According to TASK on r2SCAN geometries, GaP:Cd (F-43m, N_Cd = 7.7×10²⁰ cm⁻³, 3.12% of Ga sites) (periodic array of neutral dopants, at the undoped r2SCAN lattice, no spin-orbit coupling) (remark: not checked against measurements) has a shift of the valence band edge on doping (aligned at the host's cores) of 0.140 eV, a spectral weight kept by the valence band edge of 91 %, a share of the valence band edge on Cd of 3.6 %, a shift of the conduction band edge on doping (aligned at the host's cores) of 0.064 eV, a spectral weight kept by the conduction band edge of 97 % and a share of the conduction band edge on Cd of 0.8 %.
According to r2SCAN meta-GGA, cleavage on the (10-10) plane of Si [P63/mmc] (hexagonal-diamond structure, cut between atomic planes 2.21 Å apart) (remark: not checked against measurements) has a relaxed work of separation (both faces together, in the 1×1 cell) of 2.66 J/m², a rigid work of separation (both faces together, unrelaxed) of 3.09 J/m², a peak traction (in rigid separation) of 23.5 GPa, an opening at the peak traction of 0.6 Å and a rigid work of separation per broken bond of 2.34 eV.
According to PW6B95-D3(BJ)//ωB97X-D3(BJ), the gas-phase ligand exchange MoH3Cl + AlH3 → MoH4 + AlH2Cl (remark: not checked against measurements) has a reaction enthalpy at 298 K of -2.8 kJ/mol.
At the HSE06 on r2SCAN geometries level, La interstitial in a-HfO$_2$ (Fermi level at mid-gap) (remark: not checked against measurements; a learned potential made the glass) shows a most stable charge state of 3 e.
According to rev-vdW-DF2, adsorbed cyclo-C(CH$_2$CO)CHCHCHCH on the (100) surface of iridium has a shortest bond from adsorbate O to surface Ir of 2.24 Å, a shortest bond from adsorbate C to surface Ir of 1.97 Å, a O-C bond length within the adsorbate of 1.26 Å and a longest C-C bond length within the adsorbate of 1.53 Å.
According to r2SCAN on HSE06 geometries, Al on Hf's site next to La on Hf's site in monoclinic HfO2 [P21/c] (charge -1, spin 1/2, about C1 symmetry, nucleus: La with 8 O at 2.23 to 3.26 Å, part of the defect, 2.47 Å from the atom with the most spin) (remark: this charge is never the stable one) has a net spin on the atom (in its Voronoi cell) of 0.015 electrons.
At the r2SCAN meta-GGA level, an O atom (bonded to 3 Ga; 2.15 Å from the defect) at an O vacancy (charge +2; the missing O was bonded to 1 In and 2 Ga; nearest metals Ga at 2.4 Å, Ga at 2.6 Å, In at 2.6 Å, In at 3.0 Å and Ga at 3.1 Å) in amorphous indium gallium oxide with an atomic In:Ga ratio of 1:5 (remark: such values missed their lab check; a learned potential made the glass; includes a lasting rearrangement of the glass) shows a quadrupole coupling C_Q of ¹⁷O of 5.66 MHz and a field-gradient asymmetry η of 0.33.
According to rev-vdW-DF2//r2SCAN+rVV10, the reaction H(g) + CH3* → CH4(g) (abstraction by a radical) at a surface Si atom on otherwise H-covered 3C-SiC(001)-2×1 (a neighbouring Si bears H, 1.52 nm² cell) (remark: r2SCAN+rVV10 missed its lab check on barriers; a higher saddle may lie on the way) has a transition-state energy (relative to the separated reactants) of 0.54 eV and a reverse barrier (from the adsorbed products) of 2.02 eV.
At the r2SCAN meta-GGA level, C interstitial near the nitrided SiO$_2$/4H-SiC interface on the polar (0001) and (000-1) faces (5.9 Å into the 4H-SiC from interface 1, the Si face, (0001), of 4H-SiC against nitrided SiO2, bonded to 1 C + 2 Si at charge +2, bonded to 1 C + 3 Si at charge -2) (remark: one site in one model; the same calculation in HSE06 missed its lab check) shows a transition level above valence band of 4H-SiC (+2/+1) of 0.60 eV and a transition level above valence band of 4H-SiC (+1/0) of 1.23 eV.
According to r2SCAN meta-GGA, a Ga atom (bonded to 4 O; 3.39 Å from the defect) at interstitial H (charge -1; as a hydroxyl; nearest metals Ga at 2.6 Å, Ga at 2.6 Å, Ga at 2.8 Å, Ga at 3.4 Å and Zn at 3.4 Å) in a-In–Ga–Zn–O with cation ratio In:Ga:Zn = 2:3:1 (remark: not checked against measurements; a learned potential made the glass; it may ionize in a larger cell; metals trap two of the electrons, and in HSE06 such forms are almost never as stable as charge +1; without the cell's charged background, about 0.2 eV higher per unit of positive charge; with the core hole its sign may differ) has an initial-state Ga 1s binding-energy shift (relative to its element's mean in the defect-free film) of -0.05 eV and an initial-state Ga 1s binding-energy shift (relative to the same atom without the defect) of 0.14 eV.
At the PBEsol on HSE06 geometries level, a pair made of a Sn-on-Si substitution and a Sn-on-Si substitution (Sn$_\text{Si}$–Sn$_\text{Si}$) in alpha-quartz silica (charge -1, spin 1/2, about C1 symmetry, nucleus: O with 1 Si at 1.59 Å and 1 Sn at 1.95 Å, 3.35 Å from the atom with the most spin) (remark: a lower, rearranged state exists) shows an isotropic ¹⁷O hyperfine coupling a of -22.3 MHz, an axial ¹⁷O hyperfine coupling b (A∥ = a + 2b) of -4.70 MHz, a quadrupole coupling eQVzz/h of ¹⁷O of -4.85 MHz and a net spin on the atom (in its Voronoi cell) of 0.030 electrons.
At the r2SCAN meta-GGA level, a Zn atom (bonded to 4 O; 2.93 Å from the defect) at an O vacancy (charge +2; the missing O was bonded to 2 In and 2 Zn; nearest metals Zn at 2.3 Å, Zn at 2.4 Å, In at 2.5 Å, In at 2.6 Å and Zn at 2.9 Å) in amorphous In-Zn oxide (In:Zn = 1:3) (remark: such values missed their lab check; a learned potential made the glass; the sign means little, as η is near 1) shows a quadrupole coupling C_Q of ⁶⁷Zn of -19.5 MHz and a field-gradient asymmetry η of 0.94.
According to DD-r2SCAN, a pair made of a Hf-on-Al substitution and interstitial N (Hf$_\text{Al}$–N$_\text{i}$) in wurtzite aluminum nitride (in its lowest form at each charge) (remark: not checked against measurements) has a lowest principal value of the elastic dipole (positive if it expands the crystal) (charge 0) of 12.5 eV, a middle principal value of the elastic dipole (positive if it expands the crystal) (charge 0) of 29.3 eV and a highest principal value of the elastic dipole (positive if it expands the crystal) (charge 0) of 30.2 eV.
At the HSE06 hybrid DFT level, P21/c monoclinic HfO$_2$ with 12.5% La and 6.25% Si cation-site substitution and 3.12% compensating O-site vacancies (stress-free, one quasi-random Hf26La4Si2O62 cell) (remark: not checked against measurements; the monoclinic phase is strongly distorted; a more distorted form of the stress-free monoclinic phase is lower) shows a shortest edge of the pseudocubic cell of 5.191 Å, a middle edge of the pseudocubic cell of 5.217 Å and a longest edge of the pseudocubic cell of 5.390 Å.
According to HSE06 hybrid DFT, wurtzite-structure ZnS with 8.33% of its cation sites occupied by Cd (stress-free, one quasi-random Zn44Cd4S48 cell, single domain) (remark: not checked against measurements) has a piezoelectric constant e33 of 0.18 C/m², a piezoelectric constant e31 of -0.14 C/m², a piezoelectric constant e15 of -0.10 C/m² and a piezoelectric constant e31,f of a clamped film of -0.20 C/m².
At the rev-vdW-DF2//r2SCAN+rVV10 level, the reaction Al(OCH3)2* + CH3OH(g) → Al(OCH3)3* + H* (on O) at a top Al atom (originally bonded to 3 O) on bare α-Al2O3(0001) (1.37 nm² cell) (remark: not checked against measurements) shows a reaction energy of the ligand's uptake of -3.13 eV.
At the r2SCAN meta-GGA level, interstitial S diffusion in cobalt monosilicide (CoSi) [P2$_1$3] (at the highest saddle for diffusion in three dimensions, S next to 3 Co and 3 Si) shows a shortest S-Co distance of 1.93 Å, a shortest S-Si distance of 2.06 Å, a distance of S from the nearest ideal Co site of 1.39 Å and a length of S's hop of 0.72 Å.
At the r2SCAN meta-GGA level, an In atom (bonded to 6 O; 3.82 Å from the defect) at an O vacancy holding one H (charge -1; as H on metal; the missing O was bonded to 4 In; nearest metals In at 1.6 Å, In at 2.0 Å, In at 2.3 Å, In at 2.7 Å and In at 3.8 Å) in a-In–Ga–Zn–O with cation ratio In:Ga:Zn = 4:1:1 (remark: not checked against measurements; a learned potential made the glass; it may ionize in a larger cell; metals trap two of the electrons, and in HSE06 such forms are almost never as stable as charge +1; without the cell's charged background, about 0.2 eV higher per unit of positive charge; with the core hole its sign may differ) shows an initial-state In 1s binding-energy shift (relative to its element's mean in the defect-free film) of -0.27 eV and an initial-state In 1s binding-energy shift (relative to the same atom without the defect) of -0.03 eV.
At the DFT (PBEsol) level, a single Ni adatom on Mo(110) under 1.5% of biaxial tension (remark: not checked against measurements) shows a hopping diffusion barrier in the easiest direction of 0.441 eV.
According to B3LYP-D4/C-PCM, the 2nd TS of Sc-N scission in ScN wet etching (etchant HF, water solvent, cluster model Sc(OH)F(H$_2$O)-NHSc(OH)$_2$(H$_2$O)) (3 further explicit waters, etchant at 1 mol/L, a path on which the metal first binds the new group; at this point: Sc-N breaks and H transfer) has a Sc-N distance (bond to the leaving group) of 2.836 Å and a magnitude of the imaginary frequency of 154 cm-1.
At the r2SCAN+rVV10 level, the band of the antisymmetric C-H stretch of CH3 bonded to N (mixed with the antisymmetric C-H stretch of CH3 bonded to C; the higher in wavenumber of 2 such; one mode per cell) at the reacting site after the step Si-H* + Hf(NEtMe)4 → Si-Hf(NEtMe)3* + HNEtMe on H-terminated Si$_{0.5}$Ge$_{0.5}$(100)-(2×1) (one H per dimer atom) (1.2 nm² cell) (remark: one random arrangement of the alloy; the product may have lower forms) shows a mean length of the stretching bonds of 1.093 Å, a Cartesian force constant between the bond's two atoms (along the bond) of 29.8 eV/Å² and a share of the named motion in the band of 79 %.
According to RPBE, Cu grain-boundary diffusion in fcc Rh along the Σ5 (210)[001] symmetric tilt boundary (remark: the same calculation in r2SCAN missed its lab check) has an energy of the substitutional Cu above the most stable state of Cu there of 0.00 eV, an energy of the pair of substitutional Cu and a vacancy on Rh sites above the most stable state of Cu there of 1.02 eV and an energy of the Cu interstitial or interstitialcy above the most stable state of Cu there of 0.33 eV.
At the HSE06 at r2SCAN's lattice level, interstitial B (B$_\text{i}$) in zinc blende boron nitride (charge +3, Td symmetry, atom: the defect's B, with 4 N and 6 B as neighbours) shows a single-atom (Einstein) wavenumber (stiffest axis, with all other atoms held) of 832 cm-1.
At the rev-vdW-DF2 level, the activated complex for nitrogen diffusion into the (10$\bar{1}$1) face of ruthenium (the most weakly bound atom of an adsorbed layer of 10.6 N atoms/nm² (7 per cell), with the others left on the surface, between its most stable site up to 2.15 Å deep and that 2.15 to 4.3 Å deep) shows a largest displacement of a host atom (in the cell, from all its N atoms together) of 0.32 Å and a strain energy of the host lattice (in the cell, from all its N atoms together) of 3.08 eV.